NiSi2 in #225, silver diffusion by exchange with a vacancy, starting from Ag on Ni's site and a vacancy of Ni, whose lowest pair has Ag moved to Si's site | r²SCAN | Bader charge of Ag (in the lowest state) -0.17 e | magnetic moment of Ag (in the lowest state) 0 μB | relaxation volume (in the lowest state) 6.0 Å³ | shortest Ag-Si distance (in the lowest state) 2.52 Å | shortest Ag-Ni distance (in the lowest state) 2.58 Å
interstitially incorporated Ag in amorphous In2O3, charge +2, mean over cells' lowest sites | r²SCAN (remark: a learned potential made the glass) | Bader charge of Ag 0.86 e | net spin moment 1 μB
RhSi in #62, additional atom of silver, having taken the site of one Rh, which it pushed off | r²SCAN | Bader charge of Ag -0.05 e | magnetic moment of Ag 0 μB | relaxation volume 24.2 Å³ | shortest Ag-Si distance 2.48 Å | shortest Ag-Rh distance 2.72 Å